Within r2SCAN+rVV10, Cs$_{3}$As$_{2}$Cl$_{9}$ (P$\bar{3}$m1, #164) is found to have an electric field gradient V$_{zz}$ at the As site of -4.44 10²¹ V/m², a η$_{Q}$(As) of 0.00, an As-75 NQR line position of 16.7 MHz and a ⁷⁵As quadrupolar coupling constant C$_{Q}$ of 33.4 MHz. CsAsO$_{2}$ (Pbcm, #57) was studied in r2SCAN+rVV10, where its electric field gradient V$_{zz}$ at the As site equals -32.07 10²¹ V/m², its η$_{Q}$(As) equals 0.25, its As-75 NQR line position equals 121.8 MHz and its ⁷⁵As quadrupolar coupling constant C$_{Q}$ equals 241.2 MHz.